DFT results

HfN in P63/mmc, at 15 GPa
functional: DFT (PBEsol)
remark: doubtful
⟨v_F⟩: 5.261 10⁵ m/s

CuAl3 in P4/mmm
functional: PW91
remark: doubtful
⟨v_F⟩: 10.26 10⁵ m/s

fcc ruthenium, at 4 GPa
functional: DFT (r2SCAN)
remark: doubtful
⟨v_F⟩: 7.152 10⁵ m/s

CsCl-type TiFe
functional: DFT (r2SCAN)
⟨v_F⟩: 5.313 10⁵ m/s